Calculated properties

1. gas-phase dissociation Si(allyl)F3⁻ → Si(allyl)F2⁻ (rearranged) + F: ωB97M-V//ωB97X-D3(BJ) (remark: not checked against measurements; the ion is at best metastable) energy of dissociation at 0 K 4.35 eV
2. gas-phase dissociation SnCl4(py)⁻ → SnCl3(py)⁻ (as loosely held pieces) + Cl, py: pyridine: ωB97M-V//ωB97X-D3(BJ) (remark: not checked against measurements) energy of dissociation at 0 K 1.79 eV